compound & case & theory & remark & result \\
\hline
hydrogenated amorphous silicon carbon nitride (SiCN:H) with 39 at.% H (model composition Si$_{36}$N$_{22}$C$_{28}$H$_{54}$) & reaction Si-CH3 + HBr → Si-Br + CH4 of one molecule with one Si-CH3 bond, at one 1.87 Å bond picked as typical, with the attacked Si bonded to 1 H and 3 C, and the leaving C to 3 H and 1 Si at angles of 105°, 113° and 114° to the bond, with the molecule beside it, before it reacts & r2SCAN+rVV10 & the glass is a bond-switching model & attacked-Si Bader charge 2.74 e; net Bader charge on the departing C -0.71 e; Bader charge on the Br atom of the molecule -0.12 e; Bader charge on the transferred H atom 0.14 e \\
XeF2 adsorbed on Ge(100)-(2×1), with one Cl on each dimer atom & coverage 0.78 per nm², intact & HSE06-D3//r2SCAN+rVV10 & not checked against measurements; at best metastable, as a reacted form is lower in r2SCAN+rVV10 & adsorption energy (negative if bound) -0.42 eV \\